Computed values

When Cu2 Ga3 Sc3 (#63) is calculated with r2SCAN, the electrons per atom (filled shells, Ga 4p) is 2.8 and the band centre from the Fermi level (filled shells, Ga 4p) is -2.37 eV.

We ran r2SCAN on Fe2 Ni2 W1 (#12) and found that its mean Bader basin volume (W) is 14.7 Å³, its mean Bader basin volume (Fe) is 11.0 Å³ and its mean Bader basin volume (Ni) is 11.6 Å³.